DFT results

- O-site-doped In2O3 (Ia-3) with [Cl]/([Cl] + [O]) = 1.04% (4.8×10²⁰ cm⁻³), without spin-orbit coupling, periodic arrangement of neutral dopant atoms, undoped bulk r2SCAN cell dimensions: r2SCAN meta-GGA (remark: not checked against measurements) shift caused by doping in the lowest of the levels split from the top of the valence band -0.139 eV, spectral weight w of the lowest-lying state split from the VB edge 10 %, energy of the second-lowest VBM-derived level in the doped crystal relative to the undoped VBM -0.004 eV, Bloch spectral weight of the second level of the split VBM in order of increasing energy 88 %
- amorphous Ga-Zn oxide (Ga:Zn = 1:1), Zn atom (neighbours O at 1.87, 1.89 and 2.02 Å; nearest metal Zn at 2.65 Å; 2.58 Å from the defect) at interstitial H (charge +1; as a hydroxyl; nearest metals Zn at 2.2 Å, Ga at 2.3 Å, Zn at 2.4 Å, Zn at 2.6 Å and Ga at 2.6 Å): HSE06 ΔSCF on r2SCAN geometries (remark: not checked against measurements; a learned potential made the glass; without the cell's charged background, about 0.2 eV higher per unit of positive charge) Zn 2p XPS binding energy shift vs. the mean over Zn atoms in the defect-free film 0.94 eV
- Al3Ru2 [I4/mmm], Ag replacing Ru, Δμ_i ≤ 0 and vacancy E_f ≥ 0 as the only bounds on the rich limits, no limits from other compounds: r2SCAN meta-GGA (remark: not checked against measurements) solution energy of Ag under Ru-rich conditions, relative to bulk Ag 1.60 eV, solution energy of Ag under Al-rich conditions, relative to bulk Ag -0.31 eV
- adsorbed Sb monomer at a type-B step (triangular microfacet) on Ir(111): transition-state theory on PBEsol with r2SCAN+rVV10's prefactor (remark: the same calculation in r2SCAN+rVV10 missed its lab check on barriers) single-path rate of adatom descent at the step via the hopping mechanism at 25 °C 65 s⁻¹, single-path rate of adatom descent at the step via the hopping mechanism at 100 °C 8500 s⁻¹, single-path rate of adatom descent at the step via the hopping mechanism at 250 °C 2.2e+06 s⁻¹, single-path rate of adatom descent at the step via the hopping mechanism at 400 °C 4.8e+07 s⁻¹
- otherwise H-terminated Si(110), reaction GeCl3* + H* → GeCl2* + HCl(g) (elimination from an adsorbed fragment; the group's Cl leaves with the other site's H) at two bonded surface atoms (Si-GeCl3 and Si-H), simulation box cross-sectional area: 1.25 nm2: rev-vdW-DF2//r2SCAN+rVV10 (remark: not checked against measurements; the saddle may be that of another motion) activation energy E_a 2.18 eV, ΔE‡_rev (adsorbed products → TS) 0.27 eV
- GeSi3 [P-4m2], Mg on Si's site, an ordered alloy, on the 2g site with 2 Si + 2 Ge neighbours at a mean 2.38 Å: r2SCAN meta-GGA (remark: the spin is unsure) number of unpaired electrons per defect of charge -1 1, number of unpaired electrons per defect of charge -2 0.0, Mg site-projected magnetic moment inside the PAW augmentation sphere, defect charge -1 0.02 Bohr magnetons
- β-Si3N4(0001) surface terminated with 6.0 NH2 and 6.0 NH per nm², band of the rock of NH2 bonded to Si (4 modes per cell) at the reacting site after the step Mo(CO)6 → Mo(CO)5* + CO, computational cell 1.5 nm² in area: r2SCAN+rVV10 (remark: not checked against measurements; the product may have lower forms) out-of-plane IR intensity per cell 19 km/mol
- hafnium silicate [I41/amd], vanadium replacing Hf, net magnetization 1 μB (q = 0), 2 μB (q = -1): DD-r2SCAN (remark: the carrier changes its orbital on the way; from an extrapolated curve; such barriers missed their lab check, and real ones can be far lower) classical hole capture barrier at charge -1 from the configuration coordinate diagram 0.86 eV